Rb3YAc2O6 [C2/m] by HSE06 -> computed direct gap E_g^dir 4.49 eV, bandgap calculated with spin–orbit coupling (SOC) 4.26 eV, computed lowest direct energy gap with spin–orbit effects 4.36 eV
BiFeIrO6 [P-31c] by r2SCAN+U -> C11 313 GPa, C12 144 GPa, C13 117 GPa, C33 180 GPa, C44 92.1 GPa, C15 -22.4 GPa
Sr2CrPuO6 [P-1] by r2SCAN+U -> electric field gradient V_zz at Sr -4.98 ×10²¹ V/m², η_Q(Sr) 0.21, magnitude of e²qQ/h at the Sr site 36.8 MHz, highest-frequency Sr NQR line 6.10 MHz, electric field gradient V_zz at Cr -0.38 ×10²¹ V/m², η_Q(Cr) 0.56
Y3Pd2Ag2 [Cmmm] by r2SCAN -> volume-normalised absorption cross-section of a small spherical particle in water over 400–700 nm 25 μm²/μm³, volume-normalised absorption cross-section of a small spherical particle in water over 700–1350 nm 7.7 μm²/μm³